Simulation summary

formula	symmetry	method	remark	net moment [μB/atom]
Ni2Co3W	P-62m	r2SCAN meta-GGA	the magnetic order is undecided	0.85
Al2Zn13Cs2	P321	r²SCAN+rVV10	-	0.00
Mn5Rh4Au4Si	Cmmm	r2SCAN meta-GGA	the magnetic order is undecided	0.00
Mo2V2Ti12N15	Immm	r2SCAN meta-GGA	-	0.04
ordered Cs0.875Rb0.125	Fm-3m	r2SCAN meta-GGA	-	0.00
Pt10Rh23Ta7	P-6m2	DFT (PBEsol)	-	0.00
CdCaSrF6	P-3m1	r2SCAN meta-GGA	-	0.00
Mo2CuLuO8	I-4	r2SCAN meta-GGA	-	0.00
TiAg2Tl2Te4	P42/mcm	r²SCAN+rVV10	-	0.00
Al12SrSb6Se10	I-43m	r²SCAN+rVV10	-	0.00
Ir2Ru2Si3P	P21/c	r2SCAN meta-GGA	-	0.00
SiOTe	P21/c	r²SCAN+rVV10	-	0.00
Zn4PdO6	C2/m	HSE06 hybrid DFT	-	0.00
silicon ditelluride	I41/acd	r²SCAN+rVV10	-	0.00
Ta2ZrSc2C4	R-3m	r2SCAN meta-GGA	-	0.00
Sc2Ba3O5F2	I4/mmm	r2SCAN meta-GGA	-	0.00